DFT results

* Y2C3N6 in C2/m, biaxially strained by +2.4% in the (001) plane, cell otherwise fixed: r2SCAN low-frequency dielectric constant 11.6
* CsRb2MgBr5 in Immm: r²SCAN+D3(BJ)-ATM low-frequency dielectric constant 6.2
* KAg3ZrSe4 in P-43m: PBEsol low-frequency dielectric constant 6.6
* Ag2SI4 in I4/m: r2SCAN low-frequency dielectric constant 18.4
* ZrTiPt2Si2 in P-4m2, -1.6% biaxial strain in the (100) plane: r2SCAN (remark: doubtful) low-frequency dielectric constant 20.3
* LaY2Tl3Se6 in C2/m: r2SCAN low-frequency dielectric constant 21.9
* MgCa2F6 in P-31m, ε_[0001] = -1.5%, uniaxial: r2SCAN low-frequency dielectric constant 6.8
* CsSiSe3 in P-1: r2SCAN low-frequency dielectric constant 8.3
* CsLaTeSe in R3m: r2SCAN low-frequency dielectric constant 11.9
* SrPb4Se5 in Immm: PBEsol (remark: doubtful) low-frequency dielectric constant 78.9
* MgSc2O4 in R3m: PBEsol low-frequency dielectric constant 13.9
* Mg2Cd2Te3S in Pm: r2SCAN low-frequency dielectric constant 7.7